1. pre-reactive complex for the protonolysis reaction Nb(NH2)3Cl2 + NH3 → Nb(NH2)4Cl + HCl in the gas phase, multiplicity: singlet: PBE0-D3(BJ)//ωB97X-D3(BJ) (remark: not checked against measurements) H − H(separated reactants) at 298 K -80.2 kJ/mol
2. reactant complex (RC) for V(N(CH3)2)4 + H → V(CH3NCH2)(N(CH3)2)3 + H2, a gas-phase abstraction, triplet state: PW6B95-D3(BJ)//ωB97X-D3(BJ) (remark: not checked against measurements) H − H(separated reactants) at 298 K -1.7 kJ/mol
3. the reactant complex of the gas-phase ligand exchange ReF6 + AlI3 → ReF5I + AlFI2, doublet: r2SCAN-D4//ωB97X-D3(BJ) (remark: not checked against measurements; strong spin-orbit coupling is left out) H − H(separated reactants) at 298 K -51.3 kJ/mol
4. pre-reactive complex for the protonolysis reaction Al(NH2)F2 + NH3 → Al(NH2)2F + HF in the gas phase, multiplicity: singlet: PW6B95-D3(BJ)//ωB97X-D3(BJ) (remark: not checked against measurements) H − H(separated reactants) at 298 K -129.7 kJ/mol
5. intermediate of the gas-phase reaction Hf(N(CH3)2)3Cp + cyclo[NHSiH2NHSiH2] → Hf(NHSiH2NHSiH2N(CH3)2)(N(CH3)2)2Cp, singlet, with both the old and the new bonds, off the path; second reactant: a molecular model of a silazane ring of two Si; surface modeled: silicon nitride: r2SCAN-D4//ωB97X-D3(BJ) (remark: not checked against measurements; a structure keeps a stray imaginary mode) H − H(separated reactants) at 298 K -50.4 kJ/mol
6. product complex for the gas-phase protonolysis reaction Rh(CH2CHCH2)(CO)2 + CH3SH → Rh(CH3S)(CO)2 + CH3CHCH2, multiplicity: singlet: PBE0-D3(BJ)//ωB97X-D3(BJ) (remark: not checked against measurements) H − H(separated reactants) at 298 K -61.1 kJ/mol
7. intermediate in the insertion TiF4(g) + GeH2(g) → Ti(GeH2F)F3(g), off-pathway species, S = 0, with both reactant-side and product-side bonds: PBE0-D3(BJ)//ωB97X-D3(BJ) (remark: not checked against measurements) H − H(separated reactants) at 298 K -63.7 kJ/mol
8. reactant complex of the gas-phase reaction Mo(MeCp)(CO)(NO) + SiF(OH)(OSiH3)2 → MoH(OSiF(OSiH3)2)(MeCp)(CO)(NO), singlet; second reactant: a molecular model of a silanol beside a fluoride; surface modeled: silica: PBE0-D3(BJ)//ωB97X-D3(BJ) (remark: not checked against measurements) H − H(separated reactants) at 298 K -175.0 kJ/mol
9. pre-reactive complex for gas-phase ligand exchange between MoO(CH3)Cl3 and Al(CH3)3 to form MoO(CH3)2Cl2 and Al(CH3)2Cl, multiplicity: singlet: PW6B95-D3(BJ)//ωB97X-D3(BJ) (remark: not checked against measurements) H − H(separated reactants) at 298 K -38.5 kJ/mol
10. the reactant complex of the gas-phase protolysis Pt(CH3)2CpF + HF → Pt(CH3)CpF2 + CH4, singlet: ωB97M-V//ωB97X-D3(BJ) (remark: not checked against measurements) H − H(separated reactants) at 298 K -65.2 kJ/mol
11. product complex of the gas-phase ligand exchange TiCpCl3 + Zn(C2H5)2 → Ti(C2H5)CpCl2 + Zn(C2H5)Cl, multiplicity: singlet: PW6B95-D3(BJ)//ωB97X-D3(BJ) (remark: not checked against measurements) H − H(separated reactants) at 298 K -58.6 kJ/mol
12. product complex of the gas-phase ligand exchange Ta(N(CH3)2)5 + Al(CH3)3 → Ta(N(CH3)2)4(CH3) + Al(N(CH3)2)(CH3)2, multiplicity: singlet: PBE0-D3(BJ)//ωB97X-D3(BJ) (remark: not checked against measurements) H − H(separated reactants) at 298 K -78.9 kJ/mol
13. product complex of the gas-phase reaction Ti(N(CH3)2)4 + SiH3NHSiH3 → Ti(N(SiH3)2)(N(CH3)2)3 + HN(CH3)2, singlet; second reactant: a molecular model of an imide bridge; surface modeled: silicon nitride: PW6B95-D3(BJ)//ωB97X-D3(BJ) (remark: not checked against measurements) H − H(separated reactants) at 298 K -69.0 kJ/mol
14. post-reactive complex for IrCl3 + SiHCl3 → Ir(SiCl3)Cl2 + HCl (silylation, gas phase), triplet state: ωB97M-V//ωB97X-D3(BJ) (remark: not checked against measurements; strong spin-orbit coupling is left out) H − H(separated reactants) at 298 K -116.3 kJ/mol
15. ligand-exchange intermediate for MoOCl3(g) + Zn(C2H5)2(g) → MoO(C2H5)Cl2(g) + Zn(C2H5)Cl(g), doublet, with both the old and the new bonds, off the path: r2SCAN-D4//ωB97X-D3(BJ) (remark: not checked against measurements) H − H(separated reactants) at 298 K -62.1 kJ/mol
16. the product complex of the gas-phase ligand exchange WOF4 + AlI3 → WOF3I + AlFI2, singlet: ωB97M-V//ωB97X-D3(BJ) (ωB97X-V for some structures) (remark: not checked against measurements) H − H(separated reactants) at 298 K -116.2 kJ/mol